ordered Ge0.5Si0.5 (#51), 600 K
functional: r²SCAN
phonon thermal conductivity along the a axis: 36 W m-1 K-1
b-direction phonon thermal conductivity kph: 31 W m-1 K-1
lattice thermal conductivity κl in the c direction: 25 W m-1 K-1

MnCrTi(PO4)3 (R3c), at 600 K
functional: r2SCAN+U
lattice thermal conductivity κL: 2.0 W m-1 K-1
isotopically pure lattice thermal conductivity: 2.0 W m-1 K-1
phonon thermal conductivity for a grain size of 100 nm: 1.8 W m-1 K-1
thermal diffusivity of the lattice: 0.69 mm²/s
constant-volume volumetric heat capacity ρc_v: 2.92 MJ/(m³ K)
heat-capacity-weighted relative anharmonic linewidth (% of phonon frequency): 6.3

Ca3VN3 (#63), 300 K
functional: r²SCAN
lattice thermal conductivity κL: 8.2 W m-1 K-1
isotopically pure lattice thermal conductivity: 8.3 W m-1 K-1
phonon thermal conductivity for a grain size of 100 nm: 5.1 W m-1 K-1
thermal diffusivity of the lattice: 3.9 mm²/s
constant-volume volumetric heat capacity ρc_v: 2.11 MJ/(m³ K)
heat-capacity-weighted relative anharmonic linewidth (% of phonon frequency): 1.5

Ba2CaAl2P4 (C2/m), at 300 K
functional: r2SCAN+rVV10
phonon thermal conductivity along the a axis: 3.1 W m-1 K-1
b-direction phonon thermal conductivity kph: 5.6 W m-1 K-1
lattice thermal conductivity κl in the c direction: 2.7 W m-1 K-1